Calculated properties

Si(001)-(2×1) surface terminated with hydrogen except at the reaction site, band of the antisymmetric deformation of GeH3 bonded to Ge (2 modes per cell) at the reacting site after the step GeH4(g) → GeH3* + H* (at the two atoms of one dimer (bare Si and bare Ge)), computational cell 2.4 nm² in area / r2SCAN+rVV10 (remark: the product may have lower forms) / harmonic wavenumber (intensity-weighted mean): 877 cm-1 / harmonic wavenumber with D in place of H: 624 cm-1
alpha-cristobalite SiO₂ (101) surface carrying 4.9 × 10¹⁴ single silanols/cm², band of the torsion of OH bonded to Si (one mode per cell) at the reacting site before the step O-HfCl3* + N2H4 → O-HfCl2(NHNH2)* + HCl (earlier: HfCl4 binds at O-H and loses Cl as HCl), computational cell 1.6 nm² in area / r2SCAN+rVV10 (remark: such values missed their lab check in r2SCAN+rVV10) / harmonic wavenumber: 509 cm-1 / harmonic wavenumber with D in place of H: 369 cm-1
β-N₄Si₃, (C(Si) + C(N)) complex, charge +2, C1 but nearly Cs symmetry, local vibrational mode: the highest of 3, shared by the defect's C and C / PBEsol at r2SCAN's lattice / harmonic wavenumber: 1334 cm-1